Computed values

- diamond-cubic Ge (Fd-3m), B on Ge's site next to S on Ge's site, at the measured lattice, charge 0, spin 1/2, about Cs symmetry, nucleus: Ge with 4 Ge at 2.44 to 2.45 Å, 6.1 Å from the atom with the most spin: DD-PBE0 on HSE06 geometries (remark: the isotropic part lacks core polarization) isotropic component of the germanium-73 hyperfine tensor -12.6 MHz, uniaxial part (A∥ − A_iso)/2 of the Ge-73 hyperfine tensor -1.29 MHz